| formula | case | method | remark | mean absolute nuclear quadrupole coupling constant C_Q of indium-115 across 11 sites where that atom is indium [MHz] | smallest absolute ¹¹⁵In quadrupole coupling constant C_Q among 11 sites where the atom is In [MHz] | maximum magnitude of the ¹¹⁵In quadrupolar coupling constant C_Q over 11 In sites [MHz] | spread (1 s.d.) in the absolute value of the nuclear quadrupole coupling constant C_Q of ¹¹⁵In among 11 sites where the atom is indium [MHz] | mean magnitude of the ¹¹⁵In quadrupolar coupling constant C_Q over the 7 sites coordinated by 5 O [MHz] | mean magnitude of the ¹¹⁵In quadrupolar coupling constant C_Q over the 4 sites coordinated by 6 O [MHz] |
|---|---|---|---|---|---|---|---|---|---|
| a-InGaZnO4 (low density, 5.53 g/cc) | metal atom (of those within 4 Å) whose 1s level changes most at interstitial H (charge +1) | r2SCAN | such values missed their lab check, which had only other elements; a learned potential made the glass; some sites include a lasting rearrangement of the glass | 253 | 163 | 328 | 47 | 272 | 220 |